Calculated properties

Ag2MgGeO4 (space group I-4)
functional: r²SCAN
static dielectric constant: 9.7